bcc Ta Σ13(510)[001] symmetric tilt GB | DFT-PBEsol (remark: not checked against measurements) | work of separation: 4.34 J/m²
amorphous indium gallium zinc oxide with an atomic ratio of In:Ga:Zn = 1:4:1, Ga atom (neighbours O at 1.86, 1.87 and 1.88 Å; H at 1.62 Å; nearest metal Ga at 3.01 Å; 1.62 Å from the defect) at an O vacancy holding one H (charge -1; as H on metal; the missing O was bonded to 3 Ga; nearest metals Ga at 1.8 Å, Ga at 2.2 Å, Ga at 2.4 Å, Ga at 2.8 Å and Zn at 3.2 Å) | HSE06 ΔSCF on r²SCAN geometries (remark: not checked against measurements; a learned potential made the glass; it may ionize in a larger cell; metals trap two of the electrons, and in HSE06 such forms are almost never as stable as charge +1; without the cell's charged background, about 0.2 eV higher per unit of positive charge) | core-level Ga 2p binding-energy shift (relative to its element's mean in the defect-free film): -0.11 eV
IGZO in P2/m, interstitial F atom next to W replacing In, row-type Ga/Zn order, net charge +2, at the In position surrounded by 6 O between 2.17 and 2.23 Å away | DFT (r2SCAN) | Bader charge of O (one atom 0.9 Å from the defect's centre): -1.01 e | Bader charge of O (one atom 2.2 Å from the defect's centre): -1.21 e | Bader charge of In (one atom 2.2 Å from the defect's centre): 1.97 e | Bader charge of In (one atom 2.3 Å from the defect's centre): 1.96 e | Bader charge of O (one atom 2.4 Å from the defect's centre): -1.22 e | Bader charge of Zn (one atom 2.5 Å from the defect's centre): 1.39 e
amorphous HfO2 on amorphous In2O3, added F atom (bonded to 2 In at 2.09 to 2.15 Å with an angle of 109°; 1.5 Å into the amorphous In2O3 from the interface) at an O vacancy with added 2 F (charge 0; 0.8 Å into the amorphous In2O3 from the interface) in a stack | r²SCAN ΔSCF on HSE06 geometries (remark: atoms' shifts narrowly missed their lab check; one small model of the interface) | core-level F 1s binding energy (from the valence band maximum of amorphous In2O3, calibrated to one measured line): 682.70 eV